Computed values

- Lu3O12Sb5 (No. 217): r2SCAN vertical energy gap from the conduction band edge to the next band up 0.17 eV, minimum VB1–VB2 splitting over states near the VBM 0.00 eV, minimum eigenvalue of the hole effective-mass tensor 6.79 mₑ, hole effective mass in the heaviest direction 6.79 mₑ, abs(E_v↑ − E_v↓) 0.00 eV, energy separation between the highest and second-highest valence bands at the VBM k-point 0.23 eV
- GeKS3Tl (No. 12): r2SCAN+rVV10 vertical energy gap from the conduction band edge to the next band up 1.45 eV, minimum VB1–VB2 splitting over states near the VBM 0.18 eV, minimum eigenvalue of the hole effective-mass tensor 0.51 mₑ, hole effective mass in the heaviest direction 4.41 mₑ, abs(E_v↑ − E_v↓) 0.00 eV, energy separation between the highest and second-highest valence bands at the VBM k-point 0.43 eV
- monoclinic Lu2O3: r2SCAN vertical energy gap from the conduction band edge to the next band up 0.96 eV, minimum VB1–VB2 splitting over states near the VBM 0.00 eV, minimum eigenvalue of the hole effective-mass tensor 1.98 mₑ, hole effective mass in the heaviest direction 4.52 mₑ, abs(E_v↑ − E_v↓) 0.00 eV, energy separation between the highest and second-highest valence bands at the VBM k-point 0.06 eV
- perovskite O3SnSr (No. 62): r2SCAN vertical energy gap from the conduction band edge to the next band up 3.16 eV, minimum VB1–VB2 splitting over states near the VBM 0.00 eV, minimum eigenvalue of the hole effective-mass tensor 1.92 mₑ, hole effective mass in the heaviest direction 2.34 mₑ, abs(E_v↑ − E_v↓) 0.00 eV, energy separation between the highest and second-highest valence bands at the VBM k-point 0.00 eV
- Lu2Se4Sr (No. 62): r2SCAN+rVV10 vertical energy gap from the conduction band edge to the next band up 0.69 eV, minimum VB1–VB2 splitting over states near the VBM 0.06 eV, minimum eigenvalue of the hole effective-mass tensor 0.31 mₑ, hole effective mass in the heaviest direction 1.98 mₑ, abs(E_v↑ − E_v↓) 0.00 eV, energy separation between the highest and second-highest valence bands at the VBM k-point 0.21 eV